First-principles data

In3GaSb4 (space group P-43m); PBEsol; formation energy per atom -0.08 eV atom⁻¹
CdZnTe2 (space group P3m1); MACE-MPA-0 (machine-learned potential); formation energy per atom -0.48 eV atom⁻¹
Ho2Pr2Ni13B4 (space group Cmmm); PBE; formation energy per atom -0.34 eV atom⁻¹
Au4InSn (space group C2); PBE (remark: doubtful: it includes the strain energy of another functional's geometry); formation energy per atom -0.08 eV atom⁻¹
Hf5CAs4 (space group R-3m); MACE-MPA-0 (machine-learned potential); formation energy per atom -0.89 eV atom⁻¹
CaPbF4 (space group R-3m); PBE (remark: doubtful: it includes the strain energy of another functional's geometry); formation energy per atom -3.13 eV atom⁻¹
PtNiSi (space group I-4m2); rSCAN (remark: doubtful: it includes the strain energy of another functional's geometry); formation energy per atom -0.60 eV atom⁻¹
Hf2GeNbO8 (space group Amm2); PBE (remark: doubtful: it includes the strain energy of another functional's geometry); formation energy per atom -2.69 eV atom⁻¹
BaSnCO (space group P3m1); SCAN (remark: doubtful: it includes the strain energy of another functional's geometry); formation energy per atom -0.73 eV atom⁻¹
Co3Ni4Ge4 (space group P3m1); PET-OMat-S (machine-learned potential); formation energy per atom -0.18 eV atom⁻¹
Au2Cu2InSn (space group I4mm); PBEsol; formation energy per atom -0.13 eV atom⁻¹
FeCoNi (space group I4mm); LDA (remark: doubtful: it includes the strain energy of another functional's geometry); formation energy per atom 0.06 eV atom⁻¹
Ta2O5 (tantalum(V) oxide) (space group Cmmm), P2/m symmetry prior to optimization; PBE; formation energy per atom -2.94 eV atom⁻¹; vs measured: Ta2O5 (β, orthorhombic): formation enthalpy = -2047.3 kJ/mol
YSc2In2N5 (space group R-3m); PBEsol; formation energy per atom -1.13 eV atom⁻¹
Li2As3 (space group C2/m); SCAN (remark: doubtful: it includes the strain energy of another functional's geometry); formation energy per atom -0.33 eV atom⁻¹
CuSe (copper monoselenide) (space group P4/nmm); r2SCAN (remark: doubtful: it includes the strain energy of another functional's geometry); formation energy per atom -0.12 eV atom⁻¹; vs measured: CuSe (P63/mmc): formation enthalpy = -39.5 kJ/mol (298 K)
CaHf2O5 (space group Cmcm); r2SCAN; formation energy per atom -3.76 eV atom⁻¹
HfMoSi2 (space group Pmm2); LDA; formation energy per atom -0.40 eV atom⁻¹
Ba3HfO5 (space group I4/mcm); PBE; formation energy per atom -2.87 eV atom⁻¹
Na3H6VO7 (space group R3); r2SCAN (remark: doubtful: it includes the strain energy of another functional's geometry); formation energy per atom -1.69 eV atom⁻¹
WMoSeTe3 (space group P3m1); PBE (remark: doubtful: it includes the strain energy of another functional's geometry); formation energy per atom -0.26 eV atom⁻¹
CuInSn2P4 (space group I-4); PET-MAD-S 1.6 (machine-learned potential); formation energy per atom -0.18 eV atom⁻¹
Ga4AsSb3 (space group Cm); LDA (remark: doubtful: it includes the strain energy of another functional's geometry); formation energy per atom -0.15 eV atom⁻¹
ZnPbSi (space group P6_3/mmc); MACE-MPA-0 (machine-learned potential); formation energy per atom 0.48 eV atom⁻¹
ZrCu (space group P4/nmm); PET-OMat-S (machine-learned potential); formation energy per atom -0.14 eV atom⁻¹
B2NAs (space group P-6m2); PET-OMat-S (machine-learned potential) (remark: doubtful: it includes the strain energy of another functional's geometry); formation energy per atom 0.70 eV atom⁻¹
Ta3NbN4 (space group Pmm2); PBE; formation energy per atom -1.14 eV atom⁻¹
Pb3Ti2ZrO9 (space group P4/mmm); MACE-MPA-0 (machine-learned potential); formation energy per atom -2.45 eV atom⁻¹
ZrSi2O6 (space group C222); r2SCAN (remark: doubtful: it includes the strain energy of another functional's geometry); formation energy per atom -3.17 eV atom⁻¹
RhPtAl2 (space group P4/mmm); PBE; formation energy per atom -1.00 eV atom⁻¹
Ni5AuSn2 (space group Amm2); PBE (remark: doubtful: it includes the strain energy of another functional's geometry); formation energy per atom -0.08 eV atom⁻¹
Ti6ZnAlC2 (space group P4/mmm); PBE (remark: doubtful: it includes the strain energy of another functional's geometry); formation energy per atom -0.57 eV atom⁻¹